Simulation summary

| formula | functional | remark | result |
|---|---|---|---|
| tetragonal NbRu(111)/orthorhombic MoO<sub>3</sub>(100) interface | r2SCAN+rVV10 | this method failed a lab check: work of separation | work of separation W<sub>sep</sub> 3.10 J m-2 |
| cubic PbF<sub>2</sub>(111)/rhombohedral ScCl<sub>3</sub>(0001) interface | r2SCAN+rVV10 | - | work of separation W<sub>sep</sub> 0.206 J m-2; shortest nearest-neighbor distance across the interface 3.07 Å; interface dipole barrier 0.201 eV |
| orthorhombic InI(010)/ferroelectric orthorhombic HfO<sub>2</sub>(110) interface | r2SCAN+rVV10 | - | work of separation W<sub>sep</sub> 0.787 J m-2; shortest nearest-neighbor distance across the interface 2.35 Å; interface dipole barrier 0.696 eV |
| P63/m Si3N4(10-10) on Fd-3m Ge(110) | r2SCAN+rVV10 | - | work of separation W<sub>sep</sub> 2.12 J m-2; shortest nearest-neighbor distance across the interface 1.90 Å; interface dipole barrier 1.47 eV |
| Pm-3m ZrRu(111) on P21/c NdS2(011) | r2SCAN+rVV10 | this method failed a lab check: work of separation | work of separation W<sub>sep</sub> 2.91 J m-2 |
| cubic ZrN(100)/CrB-type NiB(010) interface, lattice match 4 | r2SCAN+rVV10 | - | work of separation W<sub>sep</sub> 2.62 J m-2; shortest nearest-neighbor distance across the interface 2.56 Å; CPD -3.05 eV |
| cubic In<sub>2</sub>O<sub>3</sub>(110)/t-HfO<sub>2</sub>(100) interface | r2SCAN+rVV10 | - | work of separation W<sub>sep</sub> 2.88 J m-2; shortest nearest-neighbor distance across the interface 2.08 Å; interface dipole barrier -0.00923 eV |
| cubic InSb(110)/trigonal BaZnO<sub>2</sub>(10-10) interface | r2SCAN+rVV10 | - | work of separation W<sub>sep</sub> 1.01 J m-2; shortest nearest-neighbor distance across the interface 2.11 Å; interface dipole barrier 0.668 eV |
| face-centered cubic Al(111)/trigonal Sm<sub>2</sub>O<sub>2</sub>S(0001) interface, lattice match 2 | r2SCAN+rVV10 | this method failed a lab check: work of separation | work of separation W<sub>sep</sub> 0.900 J m-2 |
| B1 KF(100)/orthorhombic BaI<sub>2</sub>(001) interface, lattice match 2 | r2SCAN+rVV10 | - | work of separation W<sub>sep</sub> 0.308 J m-2; shortest nearest-neighbor distance across the interface 2.50 Å; interface dipole barrier -1.59 eV |
| cubic BaF<sub>2</sub>(111)/rhombohedral Bi<sub>2</sub>Te<sub>3</sub>(0001) interface | r2SCAN+rVV10 | - | work of separation W<sub>sep</sub> 0.296 J m-2; shortest nearest-neighbor distance across the interface 3.56 Å; interface dipole barrier -0.0840 eV |
| YCrO₃(001) deposited on LaCrO₃(100) | r2SCAN+rVV10 | - | work of separation W<sub>sep</sub> 3.69 J m-2; shortest nearest-neighbor distance across the interface 1.96 Å; interface dipole barrier 0.130 eV |
| cubic BeSe(100)/4H SiC(11-20) interface | r2SCAN+rVV10 | - | work of separation W<sub>sep</sub> 1.76 J m-2; shortest nearest-neighbor distance across the interface 1.76 Å; interface dipole barrier -0.729 eV |
| F-43m AlAs(110) on Pbca PdSe2(001) | r2SCAN+rVV10 | - | work of separation W<sub>sep</sub> 0.410 J m-2; shortest nearest-neighbor distance across the interface 2.61 Å; interface dipole barrier 0.331 eV |
| cubic Ir(111)/D8m W<sub>5</sub>Si<sub>3</sub>(110) interface, lattice match 2 | r2SCAN+rVV10 | - | work of separation W<sub>sep</sub> 5.97 J m-2; shortest nearest-neighbor distance across the interface 2.45 Å; CPD 0.866 eV |
| cubic SrS(100)/orthorhombic Ba<sub>3</sub>P<sub>4</sub>(110) interface | r2SCAN+rVV10 | - | work of separation W<sub>sep</sub> 0.515 J m-2; shortest nearest-neighbor distance across the interface 2.97 Å; interface dipole barrier 0.0921 eV |